DFT results

Calculations on ordered PbS0.25Se0.5Te0.25 in P4/mmm (-1% equibiaxial strain in (001)) with r2SCAN meta-GGA yield a strain component in the direction normal to (001) of 0.166 %.